{"compound": "CaLa₂Sc", "space_group": "P4/mmm, #123", "method": "r²SCAN", "V/N [Å3/atom]": 36}
{"compound": "HoMoO₄Br", "space_group": "P1̄, #2", "method": "r²SCAN", "V/N [Å3/atom]": 18}
{"compound": "Ta2Ni21B6", "space_group": "Fm-3m", "method": "r²SCAN", "V/N [Å3/atom]": 10}
{"compound": "ZnHfCl6", "space_group": "P-31c", "method": "r2SCAN+rVV10", "V/N [Å3/atom]": 25}
{"compound": "Na₂TlSbF₆", "space_group": "R3, #146", "method": "r²SCAN", "V/N [Å3/atom]": 16}
{"compound": "Rb₂VF₅", "space_group": "P4/mmm, #123", "method": "r2SCAN+U", "V/N [Å3/atom]": 19}
{"compound": "ScHf₃Fe₈", "space_group": "R3m, #160", "method": "r²SCAN", "V/N [Å3/atom]": 14}
{"compound": "GaSiAsTe", "space_group": "P3m1, #156", "method": "r2SCAN+rVV10", "V/N [Å3/atom]": 26}
{"compound": "Tl₂CeSmS₄", "space_group": "P2/m, #10", "method": "r2SCAN+rVV10", "V/N [Å3/atom]": 27}
{"compound": "ordered Sr₀.₅Ca₀.₅YSe₂", "space_group": "P2/m, #10", "method": "r2SCAN+rVV10", "V/N [Å3/atom]": 25}
{"compound": "Li2CuHfO4", "space_group": "I-4m2", "method": "r²SCAN", "V/N [Å3/atom]": 10}
{"compound": "C₉H₁₇NO₄", "space_group": "P2₁, #4", "method": "r2SCAN+rVV10", "V/N [Å3/atom]": 8}